DFT results

HfO2(-111) (monoclinic, hydroxylated, 2.3 terminal OH nm⁻² + 2.3 bridging OH nm⁻²), Mo atom (in Cl4Mo; bonded to 4 Cl, and to 2 O of the surface) of the adsorbed product of the step O-H* + MoCl5 → O-MoCl4* + HCl, θ = 0.76 nm⁻² by r2SCAN on r2SCAN+rVV10 geometries (remark: the product may have lower forms) => ground-state partial charge on Mo from Bader analysis 2.25 e, Mo Bader charge (core-hole state, incl. hole charge) 1.98 e, ground-state μ_spin(Mo) 0.84 μ_B, local spin magnetic moment on Mo in the core-hole state 0.73 μ_B, Bader electron gain ΔN of the adsorbate in response to core ionization (overestimates the transferred charge) 0.59